* gaseous HO2, name: hydroperoxyl radical: ωB97X-D3(BJ) stockholder (Hirshfeld) charge on the OH group 0.13 e, Hirshfeld partial charge on the oxygen bearing no hydrogen -0.13 e, Hirshfeld spin population on the OH group 0.29, Hirshfeld spin population on the O atom not bonded to H 0.71
* gaseous HCOOH, name: formic acid: ωB97X-D3(BJ) stockholder (Hirshfeld) charge on the OH group 0.02 e, stockholder (Hirshfeld) charge on the CH group 0.26 e, Hirshfeld partial charge on the oxygen bearing no hydrogen -0.28 e